First-principles data

Pd3CuGa2 (Ibam)
functional: r²SCAN
electric field gradient V$_{zz}$ at Cu: -3.11 ×10²¹ V/m²
Cu-site field-gradient asymmetry parameter: 0.19
magnitude of C$_{Q}$(Cu): 16.5 MHz
frequency of the uppermost Cu NQR line: 8.32 MHz
electric field gradient V$_{zz}$ at Ga: -5.15 ×10²¹ V/m²
Ga-site field-gradient asymmetry parameter: 0.08

monoclinic lanthanum manganese carbide (LaMnC$_{2}$) (Cc, No. 9)
functional: r²SCAN
electric field gradient V$_{zz}$ at La: 3.70 ×10²¹ V/m²
La-site field-gradient asymmetry parameter: 0.50
magnitude of C$_{Q}$(La): 18.4 MHz
frequency of the uppermost La NQR line: 3.84 MHz
electric field gradient V$_{zz}$ at Mn: 10.5 ×10²¹ V/m²
Mn-site field-gradient asymmetry parameter: 0.25

Hf2Pd2Au2InAl (P-4m2)
functional: r²SCAN
electric field gradient V$_{zz}$ at Pd: 2.30 ×10²¹ V/m²
Pd-site field-gradient asymmetry parameter: 0.80
magnitude of C$_{Q}$(Pd): 36.8 MHz
frequency of the uppermost Pd NQR line: 10.0 MHz
electric field gradient V$_{zz}$ at In: 1.98 ×10²¹ V/m²
In-site field-gradient asymmetry parameter: 0.00

hexagonal intermetallic SrPd$_{6}$Al$_{4}$ (P$\bar{6}$m2, No. 187)
functional: r²SCAN
electric field gradient V$_{zz}$ at Sr: -3.30 ×10²¹ V/m²
Sr-site field-gradient asymmetry parameter: 0.00
magnitude of C$_{Q}$(Sr): 24.4 MHz
frequency of the uppermost Sr NQR line: 4.06 MHz

CeCo9Si4 (I4/mcm)
functional: r²SCAN
electric field gradient V$_{zz}$ at Si: -1.92 ×10²¹ V/m²
Si-site field-gradient asymmetry parameter: 0.37

triclinic C$_{10}$H$_{13}$ClN$_{4}$O$_{3}$ (P$\bar{1}$, No. 2)
functional: r2SCAN+rVV10
electric field gradient V$_{zz}$ at Cl: 33.9 ×10²¹ V/m²
Cl-site field-gradient asymmetry parameter: 0.04
magnitude of C$_{Q}$(Cl): 66.9 MHz
frequency of the uppermost Cl NQR line: 33.5 MHz

triclinic C$_{13}$H$_{11}$Cl$_{2}$NO$_{2}$S (P$\bar{1}$, No. 2)
functional: r2SCAN+rVV10
electric field gradient V$_{zz}$ at N: -9.73 ×10²¹ V/m²
N-site field-gradient asymmetry parameter: 0.32
magnitude of C$_{Q}$(N): 4.81 MHz
frequency of the uppermost N NQR line: 3.99 MHz
electric field gradient V$_{zz}$ at S: 4.22 ×10²¹ V/m²
S-site field-gradient asymmetry parameter: 0.19

trigonal Cl$_{3}$I$_{4}$Nb$_{3}$Te (P3m1, No. 156)
functional: r2SCAN+rVV10
electric field gradient V$_{zz}$ at Nb: -8.20 ×10²¹ V/m²
Nb-site field-gradient asymmetry parameter: 0.09
magnitude of C$_{Q}$(Nb): 63.5 MHz
frequency of the uppermost Nb NQR line: 10.6 MHz
electric field gradient V$_{zz}$ at Te: -5.83 ×10²¹ V/m²
Te-site field-gradient asymmetry parameter: 0.00

Fe3Ni (Immm)
functional: r²SCAN
electric field gradient V$_{zz}$ at Ni: 0.81 ×10²¹ V/m²
Ni-site field-gradient asymmetry parameter: 0.64
magnitude of C$_{Q}$(Ni): 3.16 MHz
frequency of the uppermost Ni NQR line: 1.69 MHz

monoclinic C$_{3}$P$_{3}$Ta$_{4}$Zr$_{2}$ (C2/c, No. 15)
functional: r²SCAN
electric field gradient V$_{zz}$ at Zr: -3.15 ×10²¹ V/m²
Zr-site field-gradient asymmetry parameter: 0.40
magnitude of C$_{Q}$(Zr): 13.4 MHz
frequency of the uppermost Zr NQR line: 3.91 MHz

tetragonal Bi$_{2}$CmO$_{4}$I (P4/mmm, No. 123)
functional: r²SCAN
electric field gradient V$_{zz}$ at Bi: -17.4 ×10²¹ V/m²
Bi-site field-gradient asymmetry parameter: 0.00
magnitude of C$_{Q}$(Bi): 178 MHz
frequency of the uppermost Bi NQR line: 29.6 MHz
electric field gradient V$_{zz}$ at O: 7.01 ×10²¹ V/m²
O-site field-gradient asymmetry parameter: 0.82

rhombohedral Ca$_{3}$F$_{3}$S (R$\bar{3}$, No. 148)
functional: r²SCAN
electric field gradient V$_{zz}$ at Ca: 1.28 ×10²¹ V/m²
Ca-site field-gradient asymmetry parameter: 0.21
magnitude of C$_{Q}$(Ca): 1.26 MHz
frequency of the uppermost Ca NQR line: 0.268 MHz
electric field gradient V$_{zz}$ at S: 0.84 ×10²¹ V/m²
S-site field-gradient asymmetry parameter: 0.00

monoclinic intermetallic SrIrIn (C2/m, No. 12)
functional: r²SCAN
electric field gradient V$_{zz}$ at Sr: 5.28 ×10²¹ V/m²
Sr-site field-gradient asymmetry parameter: 0.71
magnitude of C$_{Q}$(Sr): 39.0 MHz
frequency of the uppermost Sr NQR line: 6.22 MHz
electric field gradient V$_{zz}$ at In: 8.52 ×10²¹ V/m²
In-site field-gradient asymmetry parameter: 0.32

Li2AgBiF6 (R3)
functional: r²SCAN
electric field gradient V$_{zz}$ at Ag: 3.50 ×10²¹ V/m²
Ag-site field-gradient asymmetry parameter: 0.00
electric field gradient V$_{zz}$ at Bi: -14.5 ×10²¹ V/m²
Bi-site field-gradient asymmetry parameter: 0.00
magnitude of C$_{Q}$(Bi): 148 MHz
frequency of the uppermost Bi NQR line: 24.7 MHz

tetragonal intermetallic ScZrZnAl (P4mm, No. 99)
functional: r²SCAN
electric field gradient V$_{zz}$ at Al: -1.06 ×10²¹ V/m²
Al-site field-gradient asymmetry parameter: 0.00
magnitude of C$_{Q}$(Al): 3.76 MHz
frequency of the uppermost Al NQR line: 1.13 MHz

BaAuIn (P-6m2)
functional: r²SCAN
electric field gradient V$_{zz}$ at Ba: -4.96 ×10²¹ V/m²
Ba-site field-gradient asymmetry parameter: 0.00
magnitude of C$_{Q}$(Ba): 28.3 MHz
frequency of the uppermost Ba NQR line: 14.2 MHz
electric field gradient V$_{zz}$ at In: 14.3 ×10²¹ V/m²
In-site field-gradient asymmetry parameter: 0.00

tetragonal potassium lithium mercury sulfide (KLiHgS$_{2}$) (I$\bar{4}$m2, No. 119)
functional: r²SCAN
electric field gradient V$_{zz}$ at K: 0.25 ×10²¹ V/m²
K-site field-gradient asymmetry parameter: 0.00
magnitude of C$_{Q}$(K): 0.360 MHz
frequency of the uppermost K NQR line: 0.180 MHz
electric field gradient V$_{zz}$ at Li: -0.046 ×10²¹ V/m²
Li-site field-gradient asymmetry parameter: 0.00

monoclinic intermetallic Mg$_{8}$Pd$_{2}$Zn (Cm, No. 8)
functional: r²SCAN
electric field gradient V$_{zz}$ at Zn: 2.33 ×10²¹ V/m²
Zn-site field-gradient asymmetry parameter: 0.80
magnitude of C$_{Q}$(Zn): 6.88 MHz
frequency of the uppermost Zn NQR line: 1.88 MHz

orthorhombic rubidium lithium niobium sulfide (Rb$_{2}$LiNbS$_{4}$) (Fddd, No. 70)
functional: r2SCAN+rVV10
electric field gradient V$_{zz}$ at S: -0.75 ×10²¹ V/m²
S-site field-gradient asymmetry parameter: 0.83
magnitude of C$_{Q}$(S): 1.27 MHz
frequency of the uppermost S NQR line: 0.702 MHz

trigonal magnesium zinc manganese fluoride (MgZnMnF$_{6}$) (P$\bar{3}$1c, No. 163)
functional: r2SCAN+U
electric field gradient V$_{zz}$ at F: -6.41 ×10²¹ V/m²
F-site field-gradient asymmetry parameter: 0.76

monoclinic FKO$_{2}$Se (P2$_{1}$/m, No. 11)
functional: r²SCAN
electric field gradient V$_{zz}$ at K: -1.01 ×10²¹ V/m²
K-site field-gradient asymmetry parameter: 0.01
magnitude of C$_{Q}$(K): 1.48 MHz
frequency of the uppermost K NQR line: 0.739 MHz
electric field gradient V$_{zz}$ at Se: -40.2 ×10²¹ V/m²
Se-site field-gradient asymmetry parameter: 0.87

orthorhombic intermetallic CaRuZn$_{3}$ (Cmcm, No. 63)
functional: r²SCAN
electric field gradient V$_{zz}$ at Ca: -3.52 ×10²¹ V/m²
Ca-site field-gradient asymmetry parameter: 0.13
magnitude of C$_{Q}$(Ca): 3.48 MHz
frequency of the uppermost Ca NQR line: 0.744 MHz
electric field gradient V$_{zz}$ at Ru: -2.30 ×10²¹ V/m²
Ru-site field-gradient asymmetry parameter: 0.20

rhombohedral silver lead chloride (Ag$_{6}$PbCl$_{8}$) (R$\bar{3}$, No. 148)
functional: r²SCAN
electric field gradient V$_{zz}$ at Ag: -6.22 ×10²¹ V/m²
Ag-site field-gradient asymmetry parameter: 0.59
electric field gradient V$_{zz}$ at Pb: 5.72 ×10²¹ V/m²
Pb-site field-gradient asymmetry parameter: 0.00

hexagonal intermetallic Co$_{3}$Rh (P6$_{3}$/mmc, No. 194)
functional: r²SCAN
electric field gradient V$_{zz}$ at Co: -0.72 ×10²¹ V/m²
Co-site field-gradient asymmetry parameter: 0.68
magnitude of C$_{Q}$(Co): 7.36 MHz
frequency of the uppermost Co NQR line: 1.50 MHz